HfTi4N5 (space group Immm), at 4 GPa / DFT-PBE / longest distance from N to its first shell of neighbours 2.196 Å / change in volume -1.438 %